First-principles data

PBEsol on HSE06 geometries run on magnesium oxide, complex of a Ga dopant on a Mg site and a F dopant on an O site, charge +1, spin 1/2, about C4v symmetry, nucleus: Mg with 6 O at 2.07 to 2.11 Å, 4.24 Å from the atom with the most spin, mean of 4 alike (remark: this charge is never the stable one; the isotropic part lacks core polarization) finished: A_iso(²⁵Mg) = -6.25 MHz, ²⁵Mg axial hyperfine parameter b (A∥ = a + 2b) = -0.30 MHz